| Formula | Symmetry | System | Method | Remark | Total spin population on the Mg atoms [electrons] | Total spin population on the O atoms [electrons] | Total spin population on the Ti atoms [electrons] |
|---|---|---|---|---|---|---|---|
| cubic MgO | Fm-3m, cubic | vacancy–Ti defect pair (v$_{Mg}$–Ti$_{Mg}$), q = +1, S = 1/2, approximate Cs symmetry | DFT-HSE06 | HSE06, which gave the structure, may spread the hole too far | -0.02 | 1.02 | 0.00 |